## a Ge vacancy near the interface of HfO2/SiO2 on Si0.75Ge0.25(001) strained to Si, 4.5 Å into the Si0.75Ge0.25 from interface 4, the lower (001) face of Si0.75Ge0.25 against SiO2, at a site bonded to 1 Ge + 3 Si
HSE06 results
remark: one site in one model; shallow levels aren't counted; a nearby site is lower; a lower state of another sort isn't counted
most stable defect charge state with the Fermi energy at the valence-band maximum of Si0.75Ge0.25: 1 e
most stable defect charge when the Fermi energy is at the bottom of the Si0.75Ge0.25 conduction band: -2 e

## normal Si-Si bond with an extra H atom near the interface of SiO2 on the (001) face of Si0.75Ge0.25 strained to Si, Si0.75Ge0.25 side of interface 1, d = 1.6 Å
r2SCAN results
remark: one site in one model; shallow levels aren't counted; its depth differs with its charge
most stable defect charge state with the Fermi energy at the valence-band maximum of Si0.75Ge0.25: 1 e
most stable defect charge when the Fermi energy is at the bottom of the Si0.75Ge0.25 conduction band: -1 e

## Co on Si's site near the interface of pseudomorphic Si0.75Ge0.25 on Si(001), d = 2.1 Å from interface 1 into Si0.75Ge0.25, NN: 4 Si
HISS results
remark: one site in one model; shallow levels aren't counted
most stable defect charge state with the Fermi energy at the valence-band maximum of Si0.75Ge0.25: 0.00 e
most stable defect charge when the Fermi energy is at the bottom of the Si0.75Ge0.25 conduction band: -2 e